Crystal, Space group, System, Theory, Remark, Result, lab value
Al3Ag4La2Si, "P-4m2, #115", -, r2SCAN meta-GGA, doubtful, density of states within about 0.2 eV of the Fermi energy 0.558 states/eV per atom, -
anti-CdI2-type Ti2O, -, -, r2SCAN+rVV10, -, density of states within about 0.2 eV of the Fermi energy 0.319 states/eV per atom; ⟨vF⟩ 4.274 10⁵ m/s, -
SnAg2Cu3, "Amm2, #38", "+3.6% uniaxial strain along [100], other dimensions held", r2SCAN meta-GGA, -, density of states within about 0.2 eV of the Fermi energy 0.294 states/eV per atom; strain energy 8.020 meV atom⁻¹; uniaxial stress σ (positive in tension) 4.508 GPa, -
Ga3Au4Sb3, "P3m1, #156", -, revTPSS, -, density of states within about 0.2 eV of the Fermi energy 0.381 states/eV per atom, -
Ta2MgB6, "P6/mmm, #191", -, SCAN, -, density of states within about 0.2 eV of the Fermi energy 0.146 states/eV per atom, -
ordered LaNiSn0.5Si0.5P, "P4mm, #99", -, DFT (PBEsol), -, density of states within about 0.2 eV of the Fermi energy 0.613 states/eV per atom; Hill shear modulus 35.96 GPa; Hill-averaged Young's modulus 94.52 GPa; c11 138.4 GPa; c12 72.39 GPa; c13 54.61 GPa, -
PtRuLaSi2, "P4/nmm, #129", -, vdW-DF2, -, density of states within about 0.2 eV of the Fermi energy 0.465 states/eV per atom, -
ordered Ta0.5Nb0.5C, "P-6m2, #187", at 5 GPa, PBEsol+SOC, -, density of states within about 0.2 eV of the Fermi energy 0.413 states/eV per atom; ⟨vF⟩ 4.311 10⁵ m/s, -
Ni, -, +1% biaxial strain in the (110) plane, r2SCAN meta-GGA, -, density of states within about 0.2 eV of the Fermi energy 1.424 states/eV per atom; ⟨vF⟩ 3.200 10⁵ m/s; spin polarisation near the Fermi level -80.59 %; largest on-site spin moment 0.763 μ_B, "unstrained Ni (fcc, Fm-3m): ordered moment = 0.6 μB (for Ni, 0 K, neutron diffraction)"
Ni3Ag7, "C2/m, #12", -, r2SCAN meta-GGA, -, density of states within about 0.2 eV of the Fermi energy 0.630 states/eV per atom, -
MnAuAg, I4mm, -, rSCAN, -, density of states within about 0.2 eV of the Fermi energy 0.287 states/eV per atom; ⟨vF⟩ 8.757 10⁵ m/s; spin polarisation near the Fermi level -7.48 %; largest on-site spin moment 3.971 μ_B, -
Nb2GaC MAX phase, P63/mmc, -0.5% uniaxial strain along [0001], BEEF-vdW, -, density of states within about 0.2 eV of the Fermi energy 0.450 states/eV per atom; strain energy 0.222 meV atom⁻¹; uniaxial stress σ (positive in tension) -0.982 GPa, -
Sn2Au3Ni3, "Pm, #6", +0.8% biaxial strain in the (001) plane, r2SCAN meta-GGA, -, "density of states within about 0.2 eV of the Fermi energy 0.500 states/eV per atom; strain energy 0.297 meV atom⁻¹; average in-plane normal stress (+ tensile, − compressive) 0.392 GPa", -
Ga2NbTiAs2, "P4mm, #99", on the lattice of TiNbSi2As2, TM, doubtful: the cell isn't fully relaxed, density of states within about 0.2 eV of the Fermi energy 0.448 states/eV per atom, -
ZnMnB, "Cmmm, #65", -, r2SCAN+rVV10, -, density of states within about 0.2 eV of the Fermi energy 0.388 states/eV per atom; spin polarisation near the Fermi level -21.93 %; largest on-site spin moment 1.372 μ_B, -
Al3TaTi2, "Cmmm, #65", -1.2% uniaxial strain along [100], AM05, -, density of states within about 0.2 eV of the Fermi energy 0.680 states/eV per atom, -
CoPd2, Cmcm, -, HSE06 hybrid DFT, -, density of states within about 0.2 eV of the Fermi energy 0.264 states/eV per atom; spin polarisation near the Fermi level -38.78 %; largest on-site spin moment 2.571 μ_B, -
SnSc5Se4, "I4/m, #87", -, r2SCAN meta-GGA, -, density of states within about 0.2 eV of the Fermi energy 0.501 states/eV per atom, -
Nb2CuSb3, "P-4m2, #115", -, HSE12, -, density of states within about 0.2 eV of the Fermi energy 0.394 states/eV per atom; Hill shear modulus 84.83 GPa; Hill-averaged Young's modulus 210.9 GPa; c11 205.7 GPa; c12 109.6 GPa; c13 85.89 GPa, -
GaW2C, "R3m, #160", -, HSE06 hybrid DFT, -, density of states within about 0.2 eV of the Fermi energy 0.454 states/eV per atom; ⟨vF⟩ 5.846 10⁵ m/s; Hill shear modulus 115.0 GPa; Hill-averaged Young's modulus 295.8 GPa; c11 350.6 GPa; c12 113.8 GPa, -
FeLi4As2, "Immm, #71", -, HSE06 hybrid DFT, -, density of states within about 0.2 eV of the Fermi energy 0.232 states/eV per atom; spin polarisation near the Fermi level -7.24 %; largest on-site spin moment 3.133 μ_B, -
RhV3Sc2, "R-3m, #166", -, OFR2, -, density of states within about 0.2 eV of the Fermi energy 1.591 states/eV per atom, -
InCa2, "Cmc2_1, #36", -, HSE06 hybrid DFT, doubtful, density of states within about 0.2 eV of the Fermi energy 0.317 states/eV per atom, -
WSn4C5, P3m1, -, r2SCAN meta-GGA, -, density of states within about 0.2 eV of the Fermi energy 0.216 states/eV per atom, -
ordered Hg0.5Cd0.5S0.25Te0.75, "Pmmm, #47", -, r2SCAN meta-GGA, -, density of states within about 0.2 eV of the Fermi energy 0.322 states/eV per atom, -
SrYMg4Pt2, Amm2, -2% uniaxial strain along [100], r2SCAN+SOC, -, density of states within about 0.2 eV of the Fermi energy 0.563 states/eV per atom, -
VNi2AuS4, "P-42m, #111", on the lattice of AgNi2VS4, N12, -, density of states within about 0.2 eV of the Fermi energy 0.894 states/eV per atom; spin polarisation near the Fermi level -35.72 %; largest on-site spin moment 0.422 μ_B, -
Zr3Au2In, P4/mmm, "+2% uniaxial strain along [001], other dimensions held", DFT-LDA, -, density of states within about 0.2 eV of the Fermi energy 0.844 states/eV per atom; uniaxial stress σ (positive in tension) 3.749 GPa, -
Ni4CuPt3, "Pmm2, #25", -, DFT (PBEsol), -, density of states within about 0.2 eV of the Fermi energy 1.383 states/eV per atom; spin polarisation near the Fermi level -59.26 %; Hill shear modulus 84.88 GPa; Hill-averaged Young's modulus 227.5 GPa; largest on-site spin moment 0.742 μ_B; Poisson's ratio from the Hill-averaged bulk and shear moduli 0.340, -
ordered HgS0.6Se0.2Te0.2, "R3m, #160", on the lattice of Pb5S3SeTe, DFT (PBEsol), doubtful, density of states within about 0.2 eV of the Fermi energy 0.136 states/eV per atom, -
Y2WMoSi2C, Cm, "+2% uniaxial strain along [001], other dimensions held", SCAN, -, density of states within about 0.2 eV of the Fermi energy 0.245 states/eV per atom, -
Sn5Co4Fe, "P4/mmm, #123", -, r2SCAN meta-GGA, -, density of states within about 0.2 eV of the Fermi energy 0.330 states/eV per atom; spin polarisation near the Fermi level -19.36 %; largest on-site spin moment 1.443 μ_B, -